{"formula": "C replacing Si at the coincidence-site interface joining the (001) face of B20 CoSi to the (110) face of body-centred cubic Ta", "case": "substituting for Si 0.3 Å from the interface plane, one solute atom per 1.15 nm², matched at 6:15 surface cells, rotated by 1°, Ta strained by 2.7% and -3.2%", "xc": "r2SCAN meta-GGA", "remark": "not checked against measurements; an idealized interface, with no sites tried inside the Ta; r2SCAN probably overstates its magnetism; a lower structure may exist; a lower, rearranged form isn't counted; may not be fully relaxed; the host has moments that may be an artifact; the interface was relaxed in a higher electronic state; the solute relaxes over 1 Å off that site", "ΔE_seg from a substitutional site in bulk CoSi (negative = attractive) [eV]": -2.18}
{"formula": "Cl substituting for Co at the coincidence interface of B20 CoSi(001) with TiN(001)", "case": "one solute atom per 0.77 nm², matched at 4:9 surface cells, rotated by 0°, TiN strained by -2.4% and -2.4%", "xc": "RPBE", "remark": "not checked against measurements; an idealized interface, with no sites tried inside the TiN; the interface was relaxed in a higher electronic state; the solute relaxes over 1 Å off that site", "solute binding energy at the most stable site relative to a substitutional site in bulk CoSi, negative if bound [eV]": -3.94}